- cubic CoSi$_2$ [Fm$\bar{3}$m], free-standing (111) slab, 3.07 nm thick,, 30 atomic layers, both faces Si-terminated and cut 0.77 Å above the next Co layer, with 8.2 H atoms/nm² adsorbed in an ordered layer on the top face, 300 K, current along [10-1], by projection on atomic spheres: r²SCAN surface-state fraction G$_{SS}$/G of the ballistic conductance (states over 75% localised within 5 Å of the surface) 4 %
- aqueous conversion of [Ti(OH)$_4$(H$_2$O)$_2$] and C$_3$H$_7$NO$_2$ into [Ti(C$_3$H$_6$NO$_2$)(OH)$_3$(H$_2$O)] with elimination of 2 H$_2$O, ligand, in any protonation state: L-alaninate: ωB97M-V/SMD//B3LYP-D4 with 12 explicit outer waters plus a DLPNO-CCSD(T) correction found without them (remark: not checked against measurements, and ωB97M-V/SMD's mean absolute error on binding constants is 1.8 log units) decadic logarithm of K$_{eq}$ at 25 °C 6.5
- the aqueous cleavage of the Si-C bond of Si(OH)2F-CH3 (a cluster model of a low-k organosilicate) by HF, 3 further explicit waters, etchant at 1 mol/L, associative path: r2SCAN-D4/SMD//B3LYP-D4 (remark: this method missed its lab check; the change with temperature is unreliable) log10 of the Eyring rate constant per bond (s⁻¹) at 80 °C and 1 M etchant -8.4
- clean Ru(10$\bar{1}$0) surface after uptake of 4.4 O atoms/nm², reaction H2O(g) → O(surface) + H2(g), 0.92 nm² cell: r2SCAN+rVV10 (remark: this method missed its lab check; r2SCAN+rVV10's magnetism here may be an artefact) ΔE$_r$ averaged over coverage from 0 to this value -0.49 eV
- Pca2_1 HfO$_2$ (111) slab in vacuum (5 cation layers), polar axis c, 1×2 cell, with 1 × (F⁻ added on the positive face and O replaced by F on the negative face) per 90 Å² cell: r2SCAN+rVV10 (remark: not checked against measurements) Δd_1,2/d$_{bulk}$ (cation layers counted from the positive-polarization face) 0.2 %, Δd_2,3/d$_{bulk}$ (cation layers counted from the positive-polarization face) 0.2 %, Δd_3,4/d$_{bulk}$ (cation layers counted from the positive-polarization face) 0.3 %, Δd_4,5/d$_{bulk}$ (cation layers counted from the positive-polarization face) -0.2 %
- am-Ga$_2$O$_3$, O atom (bonded to 3 Ga; 2.74 Å from the defect) at interstitial H (charge -1; as H on metal; nearest metals Ga at 1.6 Å, Ga at 1.9 Å, Ga at 2.8 Å, Ga at 2.9 Å and Ga at 2.9 Å): r²SCAN (remark: such values missed their lab check; a learned potential made the glass; usually not the lowest form at this charge) ¹⁷O NMR quadrupolar coupling parameter C_Q 5.00 MHz, asymmetry η$_Q$ of the quadrupole coupling tensor 0.60
- A15 Mo3Si [Pm-3n], averaged over orientations, single crystal with fully diffuse surfaces: r2SCAN + a Boltzmann size-effect model (remark: not checked against measurements; its bulk resistivity comes from a calculation that missed its lab check) film resistivity ρ at t = 5 nm, T = 295 K 22.0 μΩ-cm, film resistivity ρ at t = 10 nm, T = 295 K 17.5 μΩ-cm, film resistivity ρ at t = 20 nm, T = 295 K 15.1 μΩ-cm, film resistivity ρ at t = 50 nm, T = 295 K 13.8 μΩ-cm
- monoclinic TaPt$_3$ [P2$_1$/m], r2SCAN structure, axes a < b < c: LAK + Boltzmann transport with a constant mean free path (remark: the same calculation in r2SCAN missed its lab check; a component's sign depends on the scattering that is assumed; so anisotropic that a polycrystal's value can lie far from the mean) low-field ordinary Hall constant at 295 K, averaged over field directions (positive if hole-like) -5.05 ×10⁻¹⁰ m³/C
- a 6-atom Ag cluster on bare Ge(100), with buckled dimers (p(2×2)), lowest form found, unreacted with the surface: GGA-PBEsol (remark: the same calculation in r2SCAN+rVV10 missed its lab check; may include a change of the surface itself) energy per atom to break the cluster up completely into isolated adatoms on the surface 0.55 eV
- 2×1-reconstructed Si$_{0.5}$Ge$_{0.5}$(100) surface, one H per dimer atom, after 6.5 H per square nanometre are replaced by I, reaction H(surface) + 1/2 I2(g) → I(surface) + 1/2 H2(g), 1.23 nm² cell: RPBE//r2SCAN+rVV10 (remark: r2SCAN+rVV10 missed its lab check on metals; one random arrangement of the alloy) ΔE$_r$ averaged over coverage from 0 to this value -0.50 eV
- tetragonal Al$_3$Nb [I4/mmm], randomly distributed substitutional Al on Nb sites, D022 structure, 12.0 per 100 lattice sites, or 48% of the Nb sites: r2SCAN on PBEsol geometries (remark: a cell changed shape, which a film might not allow) approximate Al share of the projected DOS at the Fermi level 39 %, approximate Nb share of the projected DOS at the Fermi level 61 %
- a-SiO$_2$ slab with 4.1 surface OH per nm², reaction O-H* + Hf(NO3)4 → O-Hf(NO3)3* + HNO3 at a full inhibitor layer of (dimethylamino)trimethylsilane (bound by SiMe3(NMe2) + H* → SiC3H9* + C2H7N; 2.8 per nm²), 1.45 nm² cell, gas at 10 Pa: transition-state theory on ωB97M-V//r2SCAN+rVV10 (remark: not checked against measurements; one patch of a glass that a learned potential made; the slab has a lower form; with estimated vibrations) log10 of the net rate per site in s⁻¹ at 150 °C, ignoring competing reactions -19.2, log10 of the net rate per site in s⁻¹ at 250 °C, ignoring competing reactions -16.0, log10 of the net rate per site in s⁻¹ at 350 °C, ignoring competing reactions -13.8